Calculated properties

In2Al2AsSb3 (No. 156) was studied in PBEsol, where its bulk modulus K equals 51 GPa.
Within evGW@r2SCAN, AgAu2TlTiS4 (No. 111) is found to have a computed band gap Eg of 1.95 eV.
Zn2HgSnS4 (No. 25) was studied in r2SCAN, where its density of electronic states g(E) within roughly 0.4 eV on either side of the Fermi level equals 0.155 states/eV per atom and its maximum phonon frequency at Γ (simulation cell) equals 265.6 1/cm.
La4Ga2Pb3Ge3 (No. 5) was studied in r2SCAN, where its average distance from the Pb site to its 3 nearest neighbors equals 2.873 angstrom.
CuPtSb (No. 216) was studied in PET-MAD-S 1.6 (machine-learned potential), where its lowest ω_opt(Γ) (< 0 if imaginary) equals 133.6 1/cm.
Within SCAN+rVV10, BiSeI (No. 186) is found to have a computed band gap Eg of 1.64 eV. Experimentally, BiSeI (Pnma) has an optical gap of 1.3 eV (light polarised E parallel to c).
Within HSE06, MgScNO (No. 123) (uniaxially strained by +1.2% along [001]) is found to have a computed band gap Eg of 1.97 eV.
Li3Au3HF5 (No. 8) was studied in PBEsol, where its effective mass of electrons equals 1.15 m_e.